beta-trisilicon tetranitride, rhodium at an interstitial site (Rh_i), charge +1, spin 1, about S6 symmetry, nucleus: Rh with 6 N at 2.46 Å and 6 Si at 2.81 Å, part of the defect and with the most spin
functional: DD-PBE0 on HSE06 geometries
remark: transition-metal guests' couplings missed their lab check; the orbital term is left out, and may be large
isotropic hyperfine constant a_iso of rhodium-103: 75.8 MHz
anisotropic ¹⁰³Rh hyperfine constant b (A∥ = a + 2b): 8.17 MHz

2H-MoSe2 (space group P63/mmc) with Br replacing 2.08% of the Se atoms (6.7×10²⁰ cm⁻³), bulk layered crystal, periodic array of neutral dopants, at the undoped r2SCAN+rVV10 lattice, site symmetry 3m
functional: r²SCAN+rVV10
remark: not checked against measurements
average bond length around Br: 2.622 Å
distance of Br from the ideal lattice position: 0.10 Å
mean nearest-neighbour distance at the substitution site in the pristine host: 2.530 Å